amorphous In-Zn oxide (In:Zn = 5:1), O atom (bonded to 3 In and 1 Zn; 3.75 Å from the defect) at an O vacancy holding one H (charge +1; as H on metal; the missing O was bonded to 3 In and 1 Zn; nearest metals In at 2.1 Å, In at 2.2 Å, In at 2.6 Å, Zn at 3.3 Å and In at 3.4 Å) by r2SCAN (remark: not checked against measurements; a learned potential made the glass; without the cell's charged background, about 0.2 eV higher per unit of positive charge; with the core hole its sign may differ) -> O 1s binding energy shift in the initial-state approximation, relative to the O mean in the pristine film -0.14 eV, initial-state O 1s core-level shift (CLS) from the same atom's binding energy in the pristine structure -0.01 eV
amorphous In-Zn mixed oxide with a molar In-to-Zn ratio of 1:2, O atom (bonded to 1 In and 3 Zn; 1.90 Å from the defect) at interstitial H (charge -1; as a hydroxyl; nearest metals Zn at 2.4 Å, Zn at 2.5 Å, Zn at 2.5 Å, Zn at 2.5 Å and In at 3.1 Å) by r2SCAN (remark: not checked against measurements; a learned potential made the glass; it may ionize in a larger cell; metals trap two of the electrons, and in HSE06 such forms are almost never as stable as charge +1; includes a lasting rearrangement of the glass; without the cell's charged background, about 0.2 eV higher per unit of positive charge; with the core hole its sign may differ) -> O 1s binding energy shift in the initial-state approximation, relative to the O mean in the pristine film -0.08 eV, initial-state O 1s core-level shift (CLS) from the same atom's binding energy in the pristine structure 0.04 eV
amorphous In-Ga mixed oxide with a molar In-to-Ga ratio of 2:1, O atom (bonded to 3 In; 3.84 Å from the defect) at an O vacancy (charge 0; the missing O was bonded to 2 In and 1 Ga; nearest metals Ga at 1.6 Å, In at 1.9 Å, In at 2.6 Å, Ga at 3.1 Å and In at 3.6 Å) by r2SCAN (remark: not checked against measurements; a learned potential made the glass; with the core hole its sign may differ) -> O 1s binding energy shift in the initial-state approximation, relative to the O mean in the pristine film -0.90 eV, initial-state O 1s core-level shift (CLS) from the same atom's binding energy in the pristine structure -0.06 eV
amorphous In-Ga-Zn oxide (In:Ga:Zn = 2:3:1), O atom (bonded to 1 In and 2 Ga; 2.38 Å from the defect) at an O vacancy (charge 0; the missing O was bonded to 2 In, 1 Ga and 1 Zn; nearest metals Zn at 1.4 Å, In at 1.8 Å, In at 2.3 Å, Ga at 2.7 Å and Ga at 3.8 Å) by r2SCAN (remark: not checked against measurements; a learned potential made the glass; with the core hole its sign may differ) -> O 1s binding energy shift in the initial-state approximation, relative to the O mean in the pristine film 0.14 eV, initial-state O 1s core-level shift (CLS) from the same atom's binding energy in the pristine structure 0.36 eV